Sc1 Y4 (space group I4/m, #87), lattice fixed to that of La4Sc | HSE06 | near-Fermi-level density of states (DOS, window half-width ≈ 0.2 eV) 1.604 states/eV per atom
Mo1 N1 Nb1 (space group P4/nmm, #129), -1% (001) biaxial strain | r²SCAN | near-Fermi-level density of states (DOS, window half-width ≈ 0.2 eV) 0.277 states/eV per atom | energy relative to the unstrained structure 5.368 meV/atom | mean in-plane stress σ_∥ (positive = tensile) -6.902 GPa
Ga1 Ir2 Mn1 (space group P4/mmm, #123) | HSE06 | near-Fermi-level density of states (DOS, window half-width ≈ 0.2 eV) 0.387 states/eV per atom | spin polarisation in the vicinity of the Fermi level 54.96 % | largest on-site spin moment 4.163 μB
Cd1 La2 Si1 (space group Fm-3m, #225) | r2SCAN+D3(BJ) | near-Fermi-level density of states (DOS, window half-width ≈ 0.2 eV) 0.625 states/eV per atom | average electron speed at the Fermi level 3.873 10⁵ m/s